Ca2MgAu4Ga3 (P-4m2, #115), neutral point defect V_Au (site 3 of 3), 30-atom simulation cell
functional: r2SCAN
average outward displacement of the defect's nearest neighbors: -0.134 Å
largest displacement magnitude among host-lattice atoms: 0.338 Å

ScHfCo2 (P4/mmm, #123), neutral point defect V_Hf, 32-atom host supercell, chemical potentials taken from the elemental phases
functional: MACE-MPA-0 (machine-learned potential)
defect formation enthalpy ΔHf: 3.18 eV

ScAlN2 (P2/m), neutral Sc vacancy (site 1 of 2), 24-atom cell, from the pure elements
functional: HSE06
remark: doubtful: it includes the strain energy of another functional's geometry
defect formation enthalpy ΔHf: 10.01 eV

Ag3NbSe2Te2 (Cmm2), Zn substituting for Ag (site 2 of 2), 1 in 12
functional: HSE06
calculated largest gap near EF: 0.677 eV
calculated energy of the lowest unoccupied state relative to the highest occupied state: 0.631 eV
net spin magnetization integrated over the cell: 1 Bohr magnetons
largest local spin magnetic moment μ_spin: 0.416 Bohr magnetons

In3GaAl4As8 (Pm, #6), neutral point defect V_As (site 8 of 8), 32-atom simulation cell
functional: r2SCAN
remark: doubtful
calculated largest gap near EF: 0.557 eV

WPd4 (R-3m)
functional: r2SCAN
cell parameter a: 2.774 Å
lattice parameter c: 33.88 Å

In3AlAs2Sb2 (P1, #1), neutral point defect V_Sb (next to 1 Al and 3 In), 32-atom host supercell, chemical potentials taken from the elemental phases
functional: MACE-MPA-0 (machine-learned potential)
defect formation enthalpy ΔHf: 1.79 eV

Y2Sb (I4/mmm)
functional: SevenNet-0 (machine-learned potential)
remark: without LO-TO splitting
highest optical phonon frequency at Γ: 147 cm^-1